DFT results

(101) face of alpha-cristobalite SiO2 carrying 4.9 hydroxyls per square nanometre as single silanols, Si atom (in C8H23OSb2Si2; bonded to 3 C and Sb; one of 2 alike) of the adsorbed product of the step O-Sb(OEt)2* + Sb(SiMe3)3 → O-Sb(OEt)(Sb(SiMe3)2)* + SiMe3(OEt) (earlier: Sb(OEt)3 binds at O-H and loses OEt as EtOH), adsorbed at a surface density of 0.61 × 10¹⁴ per cm² by PBEsol ΔSCF on r2SCAN+rVV10 geometries (remark: its lab check passed, but had no case like this; the product may have lower forms; less sure, as electrons probably drifted into a level that the hole pulls down) -> Si 2p3/2 binding energy (referenced to the vacuum level of the adsorbate-free surface, calibrated to one measured line) 105.78 eV, XPS chemical shift of Si 2p3/2 from the substrate component -2.62 eV
SiHCl3(ads) → SiHCl2(ads) + Cl(ads) on NbSi2(10-12) (Si termination, Br precoverage 6.5 nm⁻²), 1.53 nm² of surface per periodic cell by harmonic transition-state theory on RPBE//rev-vdW-DF2 (remark: the surface itself rearranges; the layer rearranges into a higher form than its reference, and a lower one may exist; the reactant is unbound in this method, so this means little) -> lg(k_fwd/s⁻¹) at 200 °C -27.5, lg(k_fwd/s⁻¹) at 300 °C -20.7, lg(k_fwd/s⁻¹) at 400 °C -15.9
Ru(Me-amd)(CO) adsorbed on Al/Ru-terminated RuAl(110), Me-amd: N,N'-dimethylacetamidinate by rev-vdW-DF2 -> d_min(Ru–Al), adsorbate Ru to surface Al 2.46 angstrom, nearest-neighbor distance from adsorbate Ru to surface Ru 2.69 angstrom, d_min(N–Ru), adsorbate N to surface Ru 2.08 angstrom, d_min(C–Ru), adsorbate C to surface Ru 2.03 angstrom, d_min(C–Al), adsorbate C to surface Al 2.40 angstrom, d_min(O–Ru), adsorbate O to surface Ru 2.25 angstrom
Ni3Si (Pm-3m), Ar at an interstitial site, a further low-energy defect structure, host Si dislodged to an off-lattice position by Ar taking its site, 10 Ni and 2 Si around the Ar atom, which lies 0.53 Å from the closest ideal Si site by r²SCAN (remark: rough, from a coarse k-mesh) -> trace of the relaxation volume tensor 31.3 Å^3
diamond(001)-2x1, H-covered except at the site, reaction NH2* → NH* + H* (decomposition of an adsorbed fragment; the group's H moves to a surface C atom that is bonded to its site) at the two atoms of one dimer (C-NH2 and bare C), cell cross-section 1.01 nm² parallel to the surface by rev-vdW-DF2//r2SCAN+rVV10 (remark: not checked against measurements) -> ΔE_rxn -0.33 eV
zero-bias MIM junction of FE Hf0.5Zr0.5O2(001) (Pca2_1) with Mo(110) on both sides, thickness 8 cation planes, ordered alloy, bcc Mo electrodes strained onto the film, abrupt single-domain, P with respect to cubic fluorite, polarized bottom→top, an extra H atom sitting between cation planes 1 and 2 counted from the bottom, one per 79 Å², no net cell charge, planes counted from the interface the polarization points away from by r2SCAN+rVV10 (remark: not checked against measurements) -> layer-resolved defect-induced band shift vs. EF (cation layer 7) -0.05 eV, layer-resolved defect-induced band shift vs. EF (cation layer 8) 0.00 eV
Mo2C (Pbcn), Os incorporated on the Mo sublattice by optB86b-vdW on r2SCAN geometries (remark: not checked against measurements) -> Os impurity formation energy, referenced to bulk Os and bulk Mo 1.17 eV
alpha-Al2O3 (R-3c), C on O's site next to a vacancy of O, net spin 1 μB at charge +3 and 0 μB at charge +2 by HSE06 (remark: it has rearranged away from the named sites; one charge is never the lowest (negative U)) -> (2+/3+) level relative to the valence band maximum 2.16 eV, (2+/3+) level's depth below the conduction band minimum 5.95 eV
the aqueous cleavage of the Si-O bond of Si(CH2CH2CF3)(OH)2-OSiH3 (a cluster model of a low-k film or a silane's monolayer) by HF2⁻, 3 further explicit waters, etchant at 1 mol/L, associative path by r2SCAN-D4/SMD//B3LYP-D4 (remark: this method missed its lab check; the change with temperature is unreliable) -> per-bond log10 TST rate (rate in s⁻¹) for 1 M etchant at T = 80 °C 3.2
hydroxylated monoclinic-phase HfO2 (-111) bearing 2.3/nm² terminal OH and 2.3/nm² bridging OH, ordered monolayer of the silanetriol C8H20O3Si (O-H* + R-Si(OH)3 → O-Si(OH)2R* + H2O, R = octyl), 4.58 molecules/nm², 2 per cell by optB88-vdW on rev-vdW-DF2 geometries (remark: this kind of calculation missed its lab check; such changes were mostly too negative; the silanes aren't cross-linked) -> coating-induced vacuum level shift without band bending -1.00 eV
5-atom Nb cluster on bare CoSi2(111), ending in a Si-Co-Si trilayer, non-reacted adsorption configuration by RPBE (remark: the same calculation in r2SCAN+rVV10 missed its lab check; a larger cell may hold a lower, longer shape; rests on an intact structure that is metastable against reacting with the surface; the flat form isn't level) -> energy difference between heaped or upright and flat-lying structures (former minus latter) -0.18 eV
dissociation of aqueous [Cr(C4H5O6)(H2O)4]²⁺ into [Cr(C4H4O6)(H2O)4]⁺ and H⁺, ligand, in any protonation state: L-tartrate by ωB97M-V/C-PCM//B3LYP-D4 with no outer waters and a literature proton hydration energy (remark: the same calculation in ωB97M-V/SMD missed its lab check) -> negative base-10 logarithm of the acid dissociation constant at 25 °C -14.5
(100) crystal face of the δ form of ZnCl2, ligand transfer Cl* + Zn(C2H5)2 → C2H5* + ZnCl(C2H5), which hands C2H5 to a top Zn atom (originally bonded to 4 Cl), simulation cell with a 1.82 nm² cross-section parallel to the surface by rev-vdW-DF2//r2SCAN+rVV10 (remark: not checked against measurements) -> E_ads before reaction (negative = bound) -0.45 eV, ΔE_rxn (separated reactants → separated products) 0.43 eV, energy of the adsorbed product state with respect to the separated reactants 0.20 eV, energy of the desorbed gaseous product relative to its adsorbed state 0.23 eV, energy of reaction from isolated reactants to desorbed products, with the surface in its most stable structure found 0.32 eV
gas-phase silyl group transfer between MoBr4 and SiHCl3 producing Mo(SiCl3)Br3 and HBr by PW6B95-D3(BJ)//ωB97X-D3(BJ) (remark: not checked against measurements) -> ΔH of reaction at 298 K 80.2 kJ mol⁻¹
the gas-phase protolysis RhF6 + HCOOH → Rh(HCOO)F5 + HF by r2SCAN-D4//ωB97X-D3(BJ) (remark: the same calculation in ωB97M-V missed its lab check on activation energies) -> quartet-path TS enthalpy at 298 K, elementary step 2 of 3, from separated reactants 115.5 kJ mol⁻¹
hexagonal La2O3, Y incorporated on the La sublattice neighboring Y incorporated on the La sublattice, charge 0, atom: Y with 7 O at 2.24 to 2.74 Å, part of the defect by HSE06 ΔSCF on r2SCAN geometries (remark: such values missed their lab check, which had only other elements) -> Y 3d XPS chemical shift vs. Y on the La site (q = 0) -0.04 eV
H-terminated Ge(111) (one H per surface Ge atom), etch step (*Ge)GeF3 + H2O(g) → *GeH + GeF3(OH)(g) (H2O breaking the last Ge-Ge back bond), computational cell spanning 1.25 nm² in the surface plane by transition-state theory on HSE06-D3(BJ)//r2SCAN+rVV10 with a ωB97M-V cluster correction (remark: r2SCAN+rVV10 missed its lab check on barriers) -> log10 of the reaction rate per free site in s⁻¹ from the gas phase at 1 Torr and 25 °C -32.9, log10 of the reaction rate per free site in s⁻¹ from the gas phase at 1 Torr and 250 °C -17.8, log10 of the reaction rate per free site in s⁻¹ from the gas phase at 1 Torr and 600 °C -9.6, log10 of the rate constant in s⁻¹ for passage from the adsorbed state through the TS at 25 °C -27.5, log10 of the rate constant in s⁻¹ for passage from the adsorbed state through the TS at 250 °C -10.5, log10 of the rate constant in s⁻¹ for passage from the adsorbed state through the TS at 600 °C -1.5
single Pt adatom at a close-packed step of W(110) by PBEsol -> ΔE(terrace → step foot) -0.331 eV
luzonite Ga3AlAs4, Cu at an interstitial site, chemically ordered alloy by HSE06 (remark: the guest may have taken a host atom's site) -> d_min(Cu–As), q = -1 2.30 angstrom
wurtzite ZnO (P63mc), Rh on Zn's site, charge +2, spin 1/2, about Cs symmetry, nucleus: O with 4 Zn at 1.94 to 1.98 Å, 4.95 Å from the atom with the most spin, mean of 2 alike by r2SCAN on HSE06 geometries (remark: in a test radical the isotropic part was over 25% off the all-electron value) -> ¹⁷O A_iso -4.20 MHz, ¹⁷O dipolar hyperfine coupling T (A∥ = a_iso + 2T) -1.74 MHz
F2 on clean Al(111), coverage 0.91 per nm², reacted: split into 2 × F (on Al), 1 F-F bond opened by rev-vdW-DF2 -> d_min(F_ads-Al_surf) 1.69 angstrom
amorphous Ga-Zn oxide (Ga:Zn = 5:1), O atom (bonded to 3 Ga; 3.05 Å from the defect) at an O vacancy holding two H (charge +2; as one H on metal and a hydroxyl; the missing O was bonded to 2 Ga and 1 Zn; nearest metals Ga at 1.8 Å, Ga at 2.1 Å, Zn at 2.5 Å, Ga at 2.9 Å and Ga at 3.1 Å) by r²SCAN (remark: not checked against measurements; a learned potential made the glass; without the cell's charged background, about 0.2 eV higher per unit of positive charge; with the core hole its sign may differ) -> initial-state oxygen 1s core-electron binding energy minus its mean value in the film without defects 0.52 eV, change in the atom's initial-state O 1s binding energy on introducing the defect 0.61 eV
cubic Y2O3 (Ia-3), Al incorporated on the Y sublattice neighboring the O vacancy, charge -1, spin 1/2, on the Y site with 6 O at a mean 2.28 Å, about C1 symmetry, nucleus: Y with 5 O at 2.18 to 2.34 Å, 4.12 Å from the atom with the most spin by DD-PBE0 on HSE06 geometries (remark: hardly checked against measurements for such a metal; the orbital term is left out, and may be large; the isotropic part lacks core polarization) -> isotropic HFCC of ⁸⁹Y -76.8 MHz, axial component b of the ⁸⁹Y hyperfine tensor (where A∥ = a + 2b) -5.59 MHz
ScAl (Pm-3m), Zr incorporated on the Sc sublattice, chemical potentials bounded by the elemental phases or spontaneous vacancy formation, competing compounds not considered by RPBE on r2SCAN geometries (remark: not checked against measurements) -> dissolution energy of Zr from bulk Zr (Sc-rich) 0.22 eV, dissolution energy of Zr from bulk Zr (Al-rich) -0.64 eV